DFT results

1. MoHO$_{2}$Br on Mo(110): rev-vdW-DF2 (remark: some starts fell apart, so it may be short-lived) longest Mo-O bond length within the adsorbate 2.23 Å